Computed values

PBEsol with a finer k-mesh on r2SCAN+rVV10 geometries gives an MFM capacitor at V = 0 (film: Pca21 Hf₀.₅Zr₀.₅O₂ (001), both electrodes: RuO₂ (100) with O termination) (8 cation planes thick, ordered alloy, rutile RuO2 strained to fit the film, abrupt single-domain model, polarization counted from cubic fluorite, with 1/2 O added for each outermost cation at its top interface) (remark: not checked against measurements) an energy difference between the polarities (polarized up minus down) of -0.72 J/m².

RPBE on r2SCAN+rVV10 geometries predicts that a shorted capacitor of wurtzite Al0.67Sc0.33N (0001) between Pt(111) electrodes (8 cation planes thick, ordered alloy with zigzag chains of the rarer cation, fcc Pt strained to fit the film, abrupt single-domain model, with 1 N removed and 1 O added for each outermost cation at its top interface) (remark: not checked against measurements) has an energy difference between the polarities (polarized up minus down) of 0.53 J/m².